Calculated properties

Compound & Case & Theory & Remark & Number of broken back bonds per cell \\
\hline
initially clean m-ZrO$_2$(001) after O → 2 Br exchange at 5.6 O/nm² (rearranged structure) & cell area 1.07 nm² & r2SCAN+rVV10 & a rebuilt layer, which a real surface needn't reach & 5 \\
4H-SiC(000-1), with one H on each top C atom, after replacing 12.2 H per nm² by I & 0.98 nm² cell & r2SCAN+rVV10 & a rebuilt layer, which a real surface needn't reach; on the hexagonally stacked one of this polytype's two terraces & 24 \\
initially bare anatase TiO2(101), after adsorbing 7.8 HCl per nm² & 1.16 nm² cell & r2SCAN+rVV10 & a rebuilt layer, which a real surface needn't reach & 2 \\
H-covered Co(0001) at a coverage of 6.3 H atoms/nm², starting from the clean surface & cell area 0.63 nm² & r2SCAN+rVV10 & - & 0 \\
O-substituted NbN(100) (10.3 N per nm² replaced, starting from the bare surface) & cell area 0.78 nm² & r2SCAN+rVV10 & a rebuilt layer, which a real surface needn't reach & 1 \\
Ge(100)-(2×1), with one H on each dimer atom, after replacing 6.3 H per nm² by F & 1.28 nm² cell & r2SCAN+rVV10 & - & 0 \\
initially bare GaN(10-10), after replacing 3.0 N per nm² by 3 F each & 0.99 nm² cell & r2SCAN+rVV10 & - & 0 \\
N-covered Ag(111) at a coverage of 1.2 N atoms/nm², starting from the clean surface & cell area 0.86 nm² & r2SCAN+rVV10 & - & 0 \\